DFT results

[PBE0@PBE] GeP, sheet, +0.5% biaxial strain in its plane: E_vac − E_VBM = 6.36 eV
[HSE06 hybrid DFT] HfSnSe₂S₂, sheet, -0.8% in-plane uniaxial strain perpendicular to the shortest lattice vector (remark: doubtful): E_vac − E_VBM = 6.49 eV
[DFT (PBEsol)] Sn2Pb2P2IBr, sheet (remark: doubtful): E_vac − E_VBM = 5.09 eV
[HSE06 hybrid DFT] GeSe, sheet: E_vac − E_VBM = 4.78 eV
[DFT (PBE)] YInS₂Cl₂, sheet (remark: doubtful): E_vac − E_VBM = 7.12 eV
[DFT (PBEsol)] Ge₄NBr₄Cl, sheet (remark: doubtful): E_vac − E_VBM = 5.65 eV
[RPBE] Bi4Se3S3, sheet (remark: doubtful): E_vac − E_VBM = 5.04 eV
[PW91] ordered InSe₀.₇₅S₀.₂₅, sheet (remark: doubtful): E_vac − E_VBM = 6.04 eV
[PBE+D3(BJ)] ordered AlTe₀.₂₅Se₀.₅S₀.₂₅, sheet (remark: doubtful): E_vac − E_VBM = 5.53 eV
[HSE06 hybrid DFT] ordered Hf₀.₅Zr₀.₅TeSe, sheet, biaxial in-plane strain ε = +1.6%: E_vac − E_VBM = 5.14 eV
[HSE06 hybrid DFT] CrSiTe₃, sheet, biaxial in-plane strain ε = +3%: E_vac − E_VBM = 5.74 eV
[WC] tin oxide SnO, sheet, +1% in-plane uniaxial strain perpendicular to the shortest lattice vector: E_vac − E_VBM = 5.46 eV
[DFT (PBE)] Zr3SnS8, sheet: E_vac − E_VBM = 6.58 eV
[DFT (PBE)] BiSbI₆, sheet, uniaxial Δa/a_0 = +2% at fixed transverse dimensions, with a the shortest lattice vector: E_vac − E_VBM = 6.38 eV
[DFT (PBE)] ordered InSe₀.₅S₀.₅, sheet, biaxial in-plane strain ε = -1.2% (remark: doubtful): E_vac − E_VBM = 6.46 eV
[PBEsol+SOC] ZrTi2SnS8, sheet, +4% biaxial strain in its plane: E_vac − E_VBM = 6.44 eV